{"formula": "CuGe2Nd(001) slab", "sg": "No. 63", "case": "top layer CuGe2Nd, then CuGe2Nd", "xc": "r²SCAN", "outward displacement of the outermost Nd atoms relative to the slab centre [Å]": -0.16, "outward displacement of the outermost Cu atoms relative to the slab centre [Å]": -0.10, "outward displacement of the outermost Ge atoms relative to the slab centre [Å]": 0.03}
{"formula": "BaNiO5Y2(011) slab", "sg": "No. 71", "case": "top layer a half layer of Ba, then O", "xc": "r2SCAN+U", "outward displacement of the outermost Ba atoms relative to the slab centre [Å]": -0.22}